crystal, symmetry, case, method, result
ordered MgSn0.5Ge0.5As2, I-4, -, PET-OMAD-S (machine-learned potential), B0 52 GPa
SmNi2P2, Fmmm, +1% biaxial strain in the (001) plane, DFT-PBEsol, net magnetic moment μ 0.0 Bohr magnetons per atom
CsK2Cl3 (cesium potassium chloride), P-3m1, -, DD-RSH-CAM, calculated direct band gap 8.658 eV
ordered RbMg0.5Hg0.5F3, Fm-3m, -, WC, formation energy -2.8 eV per atom
YZn6Sb (yttrium zinc antimonide), P4/mmm, -, DFT (r2SCAN), mass per unit volume 6.664 g/cm³; average nearest-neighbor distance ⟨dNN⟩ 2.946 angstrom; lattice parameter a 6.143 angstrom; cell parameter along the c axis 3.981 angstrom; average distance from the Zn site to its 12 nearest neighbors 2.988 angstrom
Ta-Ag-Co compound TaAgCo2, P4/mmm, -, DFT-PBEsol, elastic constant C44 91.66 GPa; c-axis unscreened plasma energy 2.458 eV; (ρλ)_avg over directions 37.00 10⁻¹⁶ Ω m²; product of resistivity and electron mean free path in the ab plane 39.44 10⁻¹⁶ Ω m²; c-axis resistivity–mean free path product 32.91 10⁻¹⁶ Ω m²; Hill-averaged Poisson ratio 0.327
ordered SnSe0.5S1.5, R-3m, -, B1WC, average volume per atom 24 Å^3/atom
copper zinc tin sulphide, I-42m, +3% strain applied along the [100] axis, DFT (r2SCAN), elastic strain energy 2.971 meV/atom; stress along the uniaxial loading direction (positive for tension) 1.652 GPa